DFT results

| compound | space group | system | functional | remark | result | experiment |
|---|---|---|---|---|---|---|
| Sr2Pt4Si3 | I-4m2 | -3% biaxial strain in the (100) plane | PBEsol | - | density of electronic states g(E) within roughly 0.2 eV on either side of the Fermi level 0.574 states/eV per atom; E_strained − E_unstrained 19.02 meV per atom; direction-averaged in-plane stress σ_ip (positive for tension) -5.459 GPa | - |
| Nb3W2Mo4 | P-3m1 | - | r²SCAN | doubtful | density of electronic states g(E) within roughly 0.2 eV on either side of the Fermi level 0.508 states/eV per atom | - |
| TiPtTe4 | P2/m | at 2 GPa | LDA | - | density of electronic states g(E) within roughly 0.2 eV on either side of the Fermi level 0.645 states/eV per atom | - |
| Pd4Cu | I4/m | - | r²SCAN | - | density of electronic states g(E) within roughly 0.2 eV on either side of the Fermi level 1.541 states/eV per atom | - |
| WAu4 | I4/mmm | - | HSE06 | doubtful | density of electronic states g(E) within roughly 0.2 eV on either side of the Fermi level 0.395 states/eV per atom | - |
| RhTi4Al5 | P4/mmm | - | PBEsol | - | density of electronic states g(E) within roughly 0.2 eV on either side of the Fermi level 0.812 states/eV per atom; isotropic shear modulus μ (Hill approximation) 75.41 GPa; E_Hill 189.6 GPa; C11 233.1 GPa; C12 61.37 GPa; C13 103.9 GPa | - |
| Co6IrPt | P4/mmm | - | r²SCAN | - | density of electronic states g(E) within roughly 0.2 eV on either side of the Fermi level 0.739 states/eV per atom; degree of spin polarisation around E_F -62.49 %; largest single-site spin moment (m_max) 2.055 μ_B | - |
| triiron tetraselenide (Fe3Se4) | C2/m | -2% uniaxial strain along [100] | LAK | - | density of electronic states g(E) within roughly 0.2 eV on either side of the Fermi level 0.448 states/eV per atom; degree of spin polarisation around E_F -10.85 %; largest single-site spin moment (m_max) 2.246 μ_B | unstrained Fe3Se4 (monoclinic, pseudo NiAs type, C2/m): ordered moment = 2.89 μB (powder, for Fe, 4.2 K, Fe(1) site, 2(c), neutron diffraction) |